compound, case, theory, remark, "minimum Cl jump barrier, charge state -1 [eV]"
interstitial Cl in amorphous In-Ga-Zn oxide (In:Ga:Zn = 2:1:2), mean over sites, HISS, a learned potential made the glass; not checked against measurements; a lower hop is often missed; one hop doesn't show how mobile it is, 1.42